{"compound": "Pt (platinum)", "space_group": "Fm-3m", "system": "freestanding 1.13 nm thick membrane with (111) surface orientation, made, 5 layers of atoms, upper face decorated with ordered chlorine adatoms (7.5 nm⁻²), J ∥ [10-1], T = 300 K, decomposed by projected weight in spheres around the atoms", "method": "DFT-PBEsol", "remark": "the adsorbed atoms are so close that they probably repel and overlap", "proportion of the total ballistic conductance G_bal in the chlorine adlayer [%]": 1.5, "G_layer/G_total (ballistic, layer 1 from the top) [%]": 16.0, "G_layer/G_total (ballistic, layer 2 from the top) [%]": 20.7, "G_layer/G_total (ballistic, layer 3 from the top) [%]": 20.7, "G_layer/G_total (ballistic, layer 4 from the top) [%]": 22.2, "G_layer/G_total (ballistic, layer 5 from the top) [%]": 18.8}
{"compound": "Pd2Al3", "space_group": "P-3m1", "system": "freestanding 1.17 nm thick membrane with (10-10) surface orientation, made, 10 atomic layers, Al-terminated on both sides, T = 300 K, transport along [1-210], projected onto atomic spheres", "method": "DFT-r2SCAN", "ballistic conductance projected onto layer 1 from the top (Al), normalised to the total [%]": 2.6, "layer-resolved ballistic conductance fraction (layer 2 from the top, mixed Al–Pd plane) [%]": 13.0, "layer-resolved ballistic conductance fraction (layer 3 from the top, mixed Al–Pd plane) [%]": 15.0, "ballistic conductance projected onto layer 4 from the top (Al), normalised to the total [%]": 1.9, "layer-resolved ballistic conductance fraction (layer 5 from the top, mixed Al–Pd plane) [%]": 17.4}